First-principles data

- MnW7S16 in P-6m2: HSE06+D3 density 7.61 g/cm³, energy above competing phases 122 meV/atom
- ZrFeGe2 in Pbam: r2SCAN energy of the cheapest swap of two unlike atoms 2.11 eV
- HfRhSi in Pnma, single ytterbium impurity atom: r2SCAN heat of solution of Yb on Hf's site -0.86 eV, heat of solution of Yb on Hf's site at saturation 0.48 eV, change of volume by one atom of Yb on Hf's site 4.6 Å³
- Cu2ZnIn2S5 in C2221, elements: metals: HSE06 energy of the cheapest swap of two unlike atoms 0.28 eV
- Zn5SeS4 in I-4m2: r2SCAN binding energy of a hydrogen-like donor 35.0 meV, orbital radius of a hydrogen-like donor 23.5 Å, static permittivity that screens a point charge 8.7
- Ag3Ni3TeO8 in C2/m: r2SCAN density 6.48 g/cm³, energy above competing phases 25 meV/atom, cohesive energy 4.03 eV/atom, states at Fermi level 0.21 per eV per atom
- ordered Zr0.75Ti0.25N in R-3m, N self-interstitial (N_i): r2SCAN binding energy of one added N atom -2.70 eV, volume that one added N atom takes up 12.4 Å³, change of the cell's net moment with one N atom added 0.00 μB
- Zn3V2O8 in Cmce: r2SCAN density 4.91 g/cm³, energy above competing phases -1 meV/atom, cohesive energy 4.93 eV/atom; vs observed: density = 5000 kg/m³
- NbSn in Pnma, (101)-oriented surface: r2SCAN adsorption energy of whole H2O in r2SCAN -0.85 eV
- AlB2-type TaB2 in P6/mmm: LDA energy of formation -0.72 eV/atom; vs observed: formation enthalpy = -209.3 kJ/mol (hexagonal)
- YNi3Ge2 in P6/mmm: r2SCAN mean surface energy of the equilibrium shape 1.372 J/m², flatness of the equilibrium shape 1, elongation of the equilibrium shape 1.06, sphericity of the equilibrium shape 0.94, formation energy of a 5 nm particle -0.372 eV per atom
- AlTa2O6 in P42/mnm: HSE06 theoretical least direct gap 1.54 eV